{"compound": "LiAg3F4", "space_group": "Pmn21", "method": "r2SCAN shifted to the HSE06 gap", "RI (long-wavelength limit)": 1.75, "high-frequency dielectric constant": 3.05, "index of refraction at 589 nm": 1.81, "long-wavelength refractive-index anisotropy": 0.066, "birefringence value (Δn) at λ = 589 nm": 0.087, "direct-transition absorption onset at α = 1 × 10⁴ cm⁻¹ [eV]": 2.66}
{"compound": "Y2Ir2Zn", "space_group": "Immm", "method": "r²SCAN", "elastic constant C11 [GPa]": 186, "elastic constant C12 [GPa]": 118, "elastic constant C13 [GPa]": 89.1, "elastic constant C22 [GPa]": 227, "elastic constant C23 [GPa]": 68.5, "elastic constant C33 [GPa]": 199}
{"compound": "InNbF6", "space_group": "R-3m", "method": "r²SCAN", "elastic constant C11 [GPa]": 37.6, "elastic constant C12 [GPa]": 20.3, "elastic constant C13 [GPa]": 10.2, "elastic constant C33 [GPa]": 26.3, "elastic constant C44 [GPa]": 3.2, "elastic constant C14 [GPa]": -0.3}
{"compound": "C5H4N2O5Pb", "space_group": "P21/c", "method": "r2SCAN+rVV10", "conduction-band effective mass [m_0]": 4.50}
{"compound": "Ru2TaAl", "space_group": "P4/mmm", "method": "r²SCAN", "ρλ figure of merit along the worst transport axis [×10⁻¹⁶ Ω m²]": 77.7}
{"compound": "CsY(SeO3)Cl2", "space_group": "P21/c", "method": "r2SCAN+rVV10", "n(Cl 3p) per atom summed over filled states": 5.6, "band center ε_3p − E_VBM of occupied Cl states [eV]": -0.58, "n(O 2p) per atom summed over filled states": 4.9, "band center ε_2p − E_VBM of occupied O states [eV]": -2.38}
{"compound": "NbNiP", "space_group": "Pnma", "method": "r²SCAN", "plasma energy ħω_p [eV]": 2.18, "root mean square (RMS) electron velocity on the Fermi surface [×10⁵ m/s]": 3.91, "λ × ρ_0 [×10⁻¹⁶ Ω m²]": 42.2, "minimum plasma energy ħω_p [eV]": 2.04, "maximum plasma frequency [eV]": 2.29, "product of resistivity and electron mean free path along the most favourable axis [×10⁻¹⁶ Ω m²]": 38.5}
{"compound": "HfZrBiSb", "space_group": "P-6m2", "method": "r2SCAN+rVV10", "ΔE_f [eV/atom]": -0.51}
{"compound": "ScFeGa", "space_group": "Imma", "method": "r²SCAN", "average partial charge on scandium by Bader partitioning [e]": 1.44, "average partial charge on iron by Bader partitioning [e]": -0.62, "average partial charge on gallium by Bader partitioning [e]": -0.82}
{"compound": "AgCrTe4", "space_group": "P2/m", "method": "r2SCAN+rVV10", "slope of ln(magnetic moment) vs. ln(volume)": 0.48, "K [GPa]": 34.6}
{"compound": "Ca3Ga3N5", "space_group": "P-1", "method": "r2SCAN shifted to the HSE06 gap", "direct-transition absorption onset at α = 1 × 10⁴ cm⁻¹ [eV]": 3.02, "calculated absorption onset relative to the band gap [eV]": 0.10, "direct-transition absorption onset at α = 10 × 10⁴ cm⁻¹ [eV]": 4.07, "direct optical absorption coefficient α at λ = 589 nm [per μm]": 0.00, "photovoltaic efficiency limit of a 0.5 μm film from direct optical transitions [%]": 4.4}
{"compound": "Al2C", "space_group": "P-3m1", "method": "r²SCAN", "ΔE_f [eV/atom]": -0.05}